a mean-field microkinetic model on r²SCAN+rVV10//rev-vdW-DF2 (worse than guessing on published processes) run on thermal ALD of Mo on Mo(110) from Mo(PhEt)2, then O2, then CH3OH, doses: 10 Pa for 2 s then 100 Pa for 10 s then 100 Pa for 10 s, with 5 s purges, PhEt: ethylbenzene (remark: this model missed its lab check; the model has no sink for the precursor's carbon, so any that stays limits growth; saturation is unsure, as dense layers rebuild the surface; no growth of Mo, with solid MoO2 favoured; that may be false, as this functional puts deposition too far uphill) finished: net Mo growth per cycle at 100 °C = 0.00 atoms/nm², net Mo growth per cycle at 300 °C = 0.048 atoms/nm²